| Crystal | Space group | Method | Remark | Heat of formation [eV atom⁻¹] |
|---|---|---|---|---|
| SnGeS2Se2 | Cm | TM | doubtful: it includes the strain energy of another functional's geometry | -0.36 |